Computed values

TaMn4Rh (space group F-43m) by WC -> energy of formation -0.19 eV/atom
rhombohedral AlSc3GaN5 (space group R3m) by DFT (r2SCAN) -> energy of formation -1.58 eV/atom